When tetragonal Fe₂MnPdPt₂ [P4/mmm] (at the lattice parameters of MnFe₂Pt₂Ni) is calculated with r²SCAN, the DOS near EF (about ±0.2 eV) is 0.575 states/eV per atom, the spin polarization near EF is -52.12 % and the maximum local spin moment is 3.917 Bohr magnetons.
When LaPtAuGa2 [P4/nmm] is calculated with PET-MAD-S 1.6 (machine-learned potential), the cell volume per atom is 20.2 A^3/atom.
When cubic Ba₄Bi₃LiO₁₂ [Im3̄m] (under uniaxial strain of -2% in the [111] direction) is calculated with HSE06 (remark: doubtful: two programs disagree under PBEsol), the computed bandgap energy is 2.07 eV.
When rhombohedral AlC₃MoNb₂ [R3m] is calculated with PBEsol, the ρ_calc is 7.114 g/cc, the mean nearest-neighbour distance is 2.116 angstrom, the cell parameter a is 3.098 angstrom, the lattice parameter c is 29.05 angstrom and the mean bond length between the Mo site and its 3 nearest neighbours is 2.050 angstrom.
When tetragonal As₂HfMn₂ [I4/mmm] (under biaxial strain of +1% in the (110) plane, other dimensions fixed) is calculated with MS1, the DOS near EF (about ±0.2 eV) is 0.731 states/eV per atom.
When ScSb3Se4Te2 [Cm] is calculated with HSE06+D3, the computed bandgap energy is 0.96 eV.
We ran r²SCAN on rhombohedral Ga₂Se₃ [R3̄] and found that its DOS near EF (about ±0.2 eV) is 0.141 states/eV per atom.
When TaW2 [Fd-3m] is calculated with LDA, the DOS near EF (about ±0.2 eV) is 0.947 states/eV per atom, the Hill shear modulus is 81.63 GPa, the Young's modulus (Voigt–Reuss–Hill average) is 223.7 GPa, the C11 is 370.0 GPa, the C12 is 246.3 GPa and the C44 is 98.26 GPa.
When 1T-HfSe₂ (under uniaxial strain of -1.5% in the [0001] direction) is calculated with GLLB-SC, the directional harmonic mean hole mass ⟨1/mh*⟩⁻¹ is 0.293 mₑ.
When hexagonal CoFeSn [P6₃/mmc] is calculated with MACE-MPA-0 (machine-learned potential), the cell volume per atom is 14.4 A^3/atom.
We ran PBEsol on orthorhombic Co₃Cu₂Pt [Amm2] and found that its formation energy from the elements is 0.06 eV/atom.
We ran PBEsol on orthorhombic Ga₃Ru₈SiV₄ [Pmmm] (under uniaxial strain of -2% in the [010] direction) and found that its cell volume per atom is 13.0 A^3/atom.